- ordered ZnS$_{0.5}$Te$_{0.5}$ (space group P$\bar{4}$m2), uniaxial strain ∥ [001]: +1.6%: r²SCAN volume 23.9 Å³ per atom
- ordered Sc$_{0.5}$Al$_{0.5}$N (space group P3m1), -0.8% biaxial strain parallel to (0001): MS0 theoretical band gap 3.44 eV
- Au$_2$N$_2$C$_2$SO (space group Pm): r2SCAN+D3(BJ) lowest optical phonon at the zone centre (negative if imaginary) 32.57 cm⁻¹
- 2H-SiC (space group P63mc), +1.2% shear strain between [11-20] and [1-100]: DSH theoretical band gap 3.37 eV [experiment: unstrained SiC (2H, P63mc): band gap 3.2 eV]
- thortveitite-type indium germanate (space group C2/m): vdW-DF-cx theoretical band gap 1.61 eV [experiment: band gap 4.43 eV]
- AuTi$_3$ (space group P4/mmm): EAM (force field) (remark: doubtful: it relaxed to a cell whose proportions differ from the given one's by over 8%) lowest optical phonon at the zone centre (negative if imaginary) 79.42 cm⁻¹
- PdScF$_6$ (space group P$\bar{1}$): r²SCAN density of states within about 0.2 eV of the Fermi level 0.563 states/eV per atom
- rock-salt BaTe (space group Fm-3m): PET-MAD-S 1.6 (machine-learned potential) mean lattice thermal conductivity at 300 K 7.949 W/(m K), mean lattice thermal conductivity at 300 K with a single isotope of each element 8.164 W/(m K)